DFT results

- AlN(0001), with three F for every four top Al atoms, etch step *AlF2 + HF(g) → *AlF2-F + H (on 1 N) (HF splitting its H-F bond), computational cell spanning 1.00 nm² in the surface plane: rev-vdW-DF2//r²SCAN+rVV10 (remark: not checked against measurements; other bonds change too; the polar slab has an unscreened field; the product isn't quite the equation's) reaction energy from separated reactants to product -0.89 eV
- gas-phase ligand-exchange TS for GeCl4 + AlH3 → GeHCl3 + AlH2Cl, on the singlet potential energy surface: ωB97X-D3(BJ) Ge···Cl separation in the bond undergoing cleavage 2.20 Å, Mayer bond order of the breaking Ge–Cl bond 0.82, Al···H separation in the bond undergoing cleavage 1.61 Å, Mayer bond order of the breaking Al–H bond 0.72, length of the forming Ge–H bond 2.21 Å, Mayer bond order of the forming Ge-H bond 0.22
- amorphous In-Ga-Zn oxide (In:Ga:Zn = 2:1:1), O atom (neighbours Zn at 1.91 Å (which has 4 O), Zn at 1.98 Å (4 O), In at 2.20 Å (5 O), In at 2.39 Å (6 O); 2.67 Å from the defect) at an O vacancy (charge +2; the missing O was bonded to 3 In and 1 Zn; nearest metals In at 2.2 Å, In at 2.6 Å, Zn at 2.7 Å, In at 2.7 Å and In at 3.3 Å): r²SCAN ΔSCF (remark: not checked against measurements; a learned potential made the glass; includes a lasting rearrangement of the glass; without the cell's charged background, about 0.2 eV higher per unit of positive charge) ΔBE(O 1s) relative to the O mean in the defect-free film 0.32 eV
- HBr adsorbed on chlorinated m-HfO2(-111) (2.3 nm⁻² terminal Cl, 6.9 nm⁻² bridging Cl), molecularly adsorbed at 0.76 per nm²: RPBE-D3//r²SCAN+rVV10 (remark: not checked against measurements) E_ads (negative for stable adsorption) -0.26 eV
- non-crystalline In–Ga–Zn oxide with [In]:[Ga]:[Zn] = 5:1:3, H on metal at an O vacancy holding two H (charge +2): HSE06 on r²SCAN geometries (remark: such values missed their lab check, which had only other elements; a learned potential made the glass; some sites include a lasting rearrangement of the glass) site-averaged ²H NMR quadrupolar coupling magnitude C_Q (4 sites) 0.052 MHz, minimum magnitude of the ²H quadrupolar coupling constant C_Q over 4 sites 0.045 MHz, ²H quadrupole coupling e²qQ/h (C_Q), largest magnitude among 4 sites 0.066 MHz, 1σ variation over 4 sites in the unsigned ²H NMR quadrupolar coupling C_Q 0.010 MHz
- reduced-density amorphous InGaZnO4 (ρ = 5.53 g cm⁻³), Zn atom (bonded to 4 O; 3.37 Å from the defect) at interstitial H (charge +1; as a hydroxyl; nearest metals Zn at 2.5 Å, Zn at 2.5 Å, In at 2.8 Å, Zn at 3.4 Å and In at 3.5 Å): r2SCAN (remark: such values missed their lab check; a learned potential made the glass) electric quadrupole interaction constant C_Q(⁶⁷Zn) 45.5 MHz, quadrupole asymmetry parameter η 0.46
- 4H-silicon carbide, F at an interstitial site, 4H host, orientation-averaged, 1×10²⁰ defects per cm³ in charge state -1, scattering by free electrons and holes omitted: HSE06 (partly with r²SCAN force constants) + T-matrix and Boltzmann transport (remark: the same calculation in r2SCAN missed its lab check on dopants that give free carriers; the defect's scattering is probably a little low; from a small supercell, whose images affect the defect strongly) k_L (T = 300 K, boundary scattering length 20 nm) 28.1 W/m·K, k_L (T = 300 K, boundary scattering length 100 nm) 69.3 W/m·K, k_L (T = 300 K, boundary scattering length 1000 nm) 157 W/m·K
- non-crystalline In-Ga oxide of metal composition In:Ga = 1:5, Ga atom (bonded to 5 O; to 4 O without the defect; 2.56 Å from the defect) at an O vacancy holding one H (charge -1; as H on metal; the missing O was bonded to 3 Ga; nearest metals Ga at 1.9 Å, Ga at 2.0 Å, Ga at 2.6 Å, Ga at 3.2 Å and Ga at 3.4 Å): r2SCAN (remark: not checked against measurements; a learned potential made the glass; metals trap two of the electrons, and in HSE06 such forms are almost never as stable as charge +1; without the cell's charged background, about 0.2 eV higher per unit of positive charge; with the core hole its sign may differ) initial-state chemical shift of the Ga 1s binding energy from its mean in the defect-free film -0.59 eV, initial-state Ga 1s core-level binding energy shift relative to the same atom in the defect-free structure -0.33 eV
- Rh (Fm-3m), free-standing 0.83 nm diameter [100] nanowire, 15 atoms per repeat: r2SCAN (remark: magnetic here, unlike the bulk, perhaps spuriously) mean change in bond length after relaxation, relative to the as-cut structure -1.6 %, maximum internuclear distance across the wire 7.8 Å
- gaseous CaF2⁻, doublet, anion of: calcium difluoride: ωB97X-D3(BJ) ω_harm (mode 1 of 3, numbered by increasing wavenumber) 132 cm-1, ω_harm (mode 2 of 3, numbered by increasing wavenumber) 462 cm-1, ω_harm (mode 3 of 3, numbered by increasing wavenumber) 497 cm-1
- reaction H2* → 2 H* on Ru(0001) precovered with 1.3 PhEt per nm², 1.59 nm² cell, PhEt: ethylbenzene: optB88-vdW//rev-vdW-DF2 (remark: not checked against measurements) energy change of the surface reaction, each species adsorbed on its own -0.66 eV
- non-crystalline In-Ga oxide of metal composition In:Ga = 3:1, O atom (bonded to 2 In and 1 Ga at 1.86 to 2.17 Å), quenched sample no. 4, free of defects: r²SCAN with semicore states (remark: such values missed their lab check; a learned potential made the glass) ¹⁷O NMR quadrupolar coupling parameter C_Q 5.62 MHz